DFT results

A full inhibitor layer of butylsilane (bound by SiH3(nBu) → SiC4H11* + ½ H2) on bare W(110) (1.48 nm² cell, 4.7 molecules per nm²) was studied in r2SCAN+rVV10 (remark: a denser layer of further products may form), where its average silicon–tungsten distance for the bonds that attach the adsorbate to the surface equals 2.53 Å, its mean Q_Bader of a molecule's largest adsorbed fragment equals -0.54 e and its dipole moment change per cell with respect to the uninhibited surface (positive end outward = positive) equals 1.27 e Å.